DFT results

| Formula | Space group | Functional | Magnetocrystalline anisotropy constant [MJ/m³] | Magnetocrystalline anisotropy energy [meV per magnetic atom] | Anisotropy field Ba [T] | Magnetic hardness parameter κ | Theoretical maximum energy product [kJ/m³] |
|---|---|---|---|---|---|---|---|
| Ni2PdPt8 | C2/m | r²SCAN with spin–orbit coupling | 1.80 | 0.90 | 14 | 4.70 | 20 |